Calculated properties

According to DFT-r2SCAN, InY2La3 (P-1, triclinic) has an energy of formation of -0.2 eV/atom. According to DFT-r2SCAN, Sc3AsTe (P21/m) has an energy of formation of -1.2 eV/atom. According to DFT-r2SCAN, lanthanum sulfofluoride (Pnma, orthorhombic) has an energy of formation of -3.3 eV/atom. At the DFT-r2SCAN level, Ba2La2MgTi3O12 (R-3m) shows an energy of formation of -3.5 eV/atom. According to DFT-r2SCAN, Ca3Ni2Si4 (C2/m) has an energy of formation of -0.6 eV/atom. According to DFT-r2SCAN, TiPd2Ge (I4/mmm, tetragonal) has an energy of formation of -0.6 eV/atom. At the DFT-r2SCAN level, Al4Mo3Si2 (C2, monoclinic) shows an energy of formation of -0.3 eV/atom. According to r²SCAN+rVV10, In2PoS2 (I41md) has an energy of formation of -0.6 eV/atom.